{"formula": "aqueous reaction of the OH⁻ ion with GeF3-NHGe(OH)3 (a model cluster for the oxidised surface of germanium nitride) that breaks the Ge–N bond", "case": "3 further explicit waters, etchant at 1 mol/L, associative path", "xc": "ωB97M-V/SMD//B3LYP-D4", "remark": "this method missed its lab check", "Gibbs energy of activation at 25 °C taken as the largest increase from the reactants or any preceding minimum [kJ mol⁻¹]": 44.5, "log₁₀(k_TST/s⁻¹) per bond (25 °C, [etchant] = 1 M)": 5.0}
{"formula": "cleavage of Si(SiH3)F2-H at the Si-H bond by OH⁻ in the presence of N(CH3)4⁺ in aqueous solution, as a model of silicon", "case": "3 further explicit waters, etchant at 1 mol/L, its parts already together, an alternative to the lowest path found, associative path", "xc": "ωB97M-V/C-PCM//B3LYP-D4", "remark": "this method missed its lab check; rough, as a constrained structure stands in for a saddle", "Gibbs energy of activation at 25 °C taken as the largest increase from the reactants or any preceding minimum [kJ mol⁻¹]": 75.7}
{"formula": "aqueous oxidation of the Si-Ge bond of Si(OH)2-Ge on an edge of a ten-atom cage cut from silicon and capped with H, as on a (100) face, with Si elsewhere (a cluster model of SiGe) by HO2⁻", "case": "3 further explicit waters, etchant at 1 mol/L, multistep oxidation", "xc": "LC-ωPBE-D3(BJ)/SMD//B3LYP-D4", "remark": "this method missed its lab check; ωB97M-V's barriers for Ge and SiGe are far above those from measured etch rates", "Gibbs energy of activation at 25 °C taken as the largest increase from the reactants or any preceding minimum [kJ mol⁻¹]": 55.5, "log₁₀(k_TST/s⁻¹) per bond (25 °C, [etchant] = 1 M)": 3.1}
{"formula": "the aqueous cleavage of the Ge-O bond of Ge(OH)3-OSiH3 (a cluster model of SiGe's oxide) by HF2⁻", "case": "2 further explicit waters, etchant at 1 mol/L, associative path", "xc": "ωB97M-V/C-PCM//B3LYP-D4", "remark": "this method missed its lab check", "Gibbs energy of activation at 25 °C taken as the largest increase from the reactants or any preceding minimum [kJ mol⁻¹]": 34.1, "log₁₀(k_TST/s⁻¹) per bond (25 °C, [etchant] = 1 M)": 6.8}
{"formula": "Si–O bond cleavage by HF in the low-k organosilicate cluster model Si(CH3)(OH)2-OSiH3 in aqueous solution", "case": "1 further explicit water, etchant at 1 mol/L, associative path", "xc": "DLPNO-CCSD(T)/CBS//B3LYP-D4 plus ωB97M-V/SMD solvation", "remark": "this method missed its lab check", "Gibbs energy of activation at 25 °C taken as the largest increase from the reactants or any preceding minimum [kJ mol⁻¹]": 94.9, "log₁₀(k_TST/s⁻¹) per bond (25 °C, [etchant] = 1 M)": -3.8}
{"formula": "aqueous reaction Ti(OH)3-NHTi(OH)3 + F⁻ (Ti–N cleavage, cluster model of an oxidized Ti nitride surface)", "case": "3 further explicit waters, etchant at 1 mol/L, a path on which the metal first binds the new group", "xc": "LC-ωPBE-D3(BJ)/SMD//B3LYP-D4", "remark": "this method missed its lab check; the metal has fewer neighbors than in many solids, so may react far more easily than its film; the metal may hold too few waters; ωB97M-V's barriers on metals are below measured ones; forms with a further bridge, which can be much lower, were left out", "Gibbs energy of activation at 25 °C taken as the largest increase from the reactants or any preceding minimum [kJ mol⁻¹]": 31.1, "log₁₀(k_TST/s⁻¹) per bond (25 °C, [etchant] = 1 M)": 7.3}
{"formula": "F⁻ cleavage of the Si-O bond in Si(OH)3-OSi(CH3)3 in aqueous solution, a cluster representing a silylated oxide or low-k film", "case": "3 further explicit waters, etchant at 1 mol/L, associative path", "xc": "PBE0-D3(BJ)/SMD//B3LYP-D4", "remark": "this method missed its lab check", "Gibbs energy of activation at 25 °C taken as the largest increase from the reactants or any preceding minimum [kJ mol⁻¹]": 76.1, "log₁₀(k_TST/s⁻¹) per bond (25 °C, [etchant] = 1 M)": -0.5}
{"formula": "H2PO4⁻-mediated Al–O bond scission in the Al2O3 model cluster Al(OH)2(H2O)-OAl(OH)2(H2O) in water", "case": "3 further explicit waters, etchant at 1 mol/L, an alternative to the lowest path found, a path on which the metal first binds the new group", "xc": "ωB97M-V/C-PCM//B3LYP-D4", "remark": "this method missed its lab check; the metal has fewer neighbors than in many solids, so may react far more easily than its film; the metal may hold too few waters; ωB97M-V's barriers on metals are below measured ones; forms with a further bridge, which can be much lower, were left out", "Gibbs energy of activation at 25 °C taken as the largest increase from the reactants or any preceding minimum [kJ mol⁻¹]": 35.6}
{"formula": "cleavage of the Y–O bond by HCl in water for the YF2(H2O)-OY(OH)2(H2O) cluster model of Y2O3", "case": "3 further explicit waters, etchant at 1 mol/L, its parts already together, an alternative to the lowest path found, a path on which the metal first binds the new group", "xc": "r2SCAN-D4/SMD//B3LYP-D4", "remark": "this method missed its lab check; the metal has fewer neighbors than in many solids, so may react far more easily than its film; the metal may hold too few waters; ωB97M-V's barriers on metals are below measured ones; forms with a further bridge, which can be much lower, were left out", "Gibbs energy of activation at 25 °C taken as the largest increase from the reactants or any preceding minimum [kJ mol⁻¹]": 41.0}
{"formula": "the aqueous cleavage of the Si-O bond of Si(C(CH3)3)(CH3)2-OSiH3 (a cluster model of a silylated oxide or low-k film) by HF with H3O⁺", "case": "3 further explicit waters, etchant at 1 mol/L, its parts already together, direct path with no adduct", "xc": "ωB97M-V/SMD//B3LYP-D4", "remark": "this method missed its lab check", "Gibbs energy of activation at 25 °C taken as the largest increase from the reactants or any preceding minimum [kJ mol⁻¹]": 99.3, "base-10 logarithm of the per-bond Eyring rate in s⁻¹ at 25 °C and a pre-associated etchant concentration of 1 mol L⁻¹": -4.6}
{"formula": "Hf–O bond-breaking reaction between HF2⁻ and HfF3-OSi(OH)3 (hafnium silicate in the cluster approximation) under aqueous conditions", "case": "3 further explicit waters, etchant at 1 mol/L, a path on which the metal first binds the new group", "xc": "ωB97M-V/C-PCM//B3LYP-D4", "remark": "this method missed its lab check; the metal has fewer neighbors than in many solids, so may react far more easily than its film; the metal may hold too few waters; ωB97M-V's barriers on metals are below measured ones; forms with a further bridge, which can be much lower, were left out", "Gibbs energy of activation at 25 °C taken as the largest increase from the reactants or any preceding minimum [kJ mol⁻¹]": 40.4, "log₁₀(k_TST/s⁻¹) per bond (25 °C, [etchant] = 1 M)": 5.7}
{"formula": "HF2⁻-induced splitting of the Si–N bond of the water-solvated silicon nitride cluster Si(NH2)3-NH2", "case": "2 further explicit waters, etchant at 1 mol/L, an alternative to the lowest path found, associative path", "xc": "ωB97M-V/SMD//B3LYP-D4", "remark": "this method missed its lab check; ωB97M-V's Si-N barriers are far below those from measured etch rates", "Gibbs energy of activation at 25 °C taken as the largest increase from the reactants or any preceding minimum [kJ mol⁻¹]": 46.2}
{"formula": "aqueous cleavage of the Si-O bond of Si-OH at a corner of the cage Si4O6, whose other corners bear H (a cluster model of SiO2) by OH⁻", "case": "3 further explicit waters, etchant at 1 mol/L, a second alternative to the lowest path found, associative path", "xc": "r2SCAN-D4/SMD//B3LYP-D4", "remark": "this method missed its lab check", "Gibbs energy of activation at 25 °C taken as the largest increase from the reactants or any preceding minimum [kJ mol⁻¹]": 58.5}
{"formula": "the aqueous cleavage of the Si-Si bond of SiH(OH)-Si on an edge of a ten-atom cage cut from silicon and capped with H, as on a (100) face (a cluster model of silicon) by HF2⁻ with NH4⁺", "case": "3 further explicit waters, etchant at 1 mol/L, its parts already together, associative path", "xc": "ωB97M-V/SMD//B3LYP-D4", "remark": "this method missed its lab check", "Gibbs energy of activation at 25 °C taken as the largest increase from the reactants or any preceding minimum [kJ mol⁻¹]": 61.6, "base-10 logarithm of the per-bond Eyring rate in s⁻¹ at 25 °C and a pre-associated etchant concentration of 1 mol L⁻¹": 2.0}
{"formula": "rupture of the Si-N bond of Si(NH2)F2-N(SiH3)2 (cluster model of silicon nitride) in aqueous solution by the anion HO2⁻ with its O-O bond kept", "case": "3 further explicit waters, etchant at 1 mol/L, associative path", "xc": "ωB97M-V/SMD//B3LYP-D4", "remark": "this method missed its lab check; probably overstates the barrier, as another protonated group would leave first; ωB97M-V's Si-N barriers are far below those from measured etch rates", "Gibbs energy of activation at 25 °C taken as the largest increase from the reactants or any preceding minimum [kJ mol⁻¹]": 52.4, "log₁₀(k_TST/s⁻¹) per bond (25 °C, [etchant] = 1 M)": 3.6}
{"formula": "Ge–Si bond oxidation reaction between Ge(SiH3)(OH)2-SiH3 (cluster representation of SiGe) and the aqueous H2O2/NH3 system", "case": "3 further explicit waters, etchant at 1 mol/L, its parts already together, an alternative to the lowest path found, multistep oxidation", "xc": "ωB97M-V/C-PCM//B3LYP-D4", "remark": "this method missed its lab check; ωB97M-V's barriers for Ge and SiGe are far above those from measured etch rates", "Gibbs energy of activation at 25 °C taken as the largest increase from the reactants or any preceding minimum [kJ mol⁻¹]": 52.5}